Task: estimate the r2SCAN+rVV10 result for ordered Hf0.5Zr0.5 (100) (Pmma, no. 51).
Answer: specific surface energy 2.06 J/m²

Experiment gives Ba2GeS4 (orthorhombic, Pnma) a density of 4.185 g/cm³ (calculated from X-ray cell).
Task: estimate the r2SCAN+rVV10 result for Ba2GeS4 (P2_1/m, no. 11).
Answer: density 4.13 g/cm^3, E_hull (compound itself excluded from the hull) -32 meV/atom and E_coh 4.71 eV per atom

Q: What does LDA against the same structure give for B1 YTe (compare: structure)?
A: The LDA energy relative to the lower-energy structure reported for its trial is 38 meV/atom.

Q: What does our DFT code (PBEsol) give for Si: the Si(001) surface with 1 Br, 1 Cl, 1 Si and 1 H added, structure b08bd3?
A: The E − E_start is -0.32 eV.

Task: estimate the PBEsol interface lineup with HSE06 oxide band edges result for the high-k/metal gate stack of TiN over 1.9 nm HfO2 over 0.7 nm SiO2 with 3 N incorporated in the oxygen plane and 4 Mo in the contact plane.
Answer: effective work function of the gate electrode (Φm,eff) 4.48 eV

Task: estimate the r2SCAN+rVV10 result for Sc3PtTeI2 (R3m, no. 160).
Answer: density 6.22 g/cm^3, E_hull (compound itself excluded from the hull) 85 meV/atom, E_coh 4.68 eV per atom and D(EF) 0.68 per eV per atom

Task: estimate the DD-r2SCANH with spin-orbit coupling result for PtZnF6 (R-3, no. 148).
Answer: computed VBM–CBM gap 6.37 eV

Task: estimate the VASP (PBEsol with hybrid band edges) result for lithium-doped CuBr containing 30 mol% CuI, with a dopant concentration of 10^17.5 cm⁻³, grown at 250 °C and anion share 1.
Answer: log₁₀ of the free-hole density nh in cm⁻³ 17.68, acceptor level above the valence band maximum 0.212 eV, log10 of the compensating charge density in e/cm³ 18.37 and μ − μ_sat -0.445 eV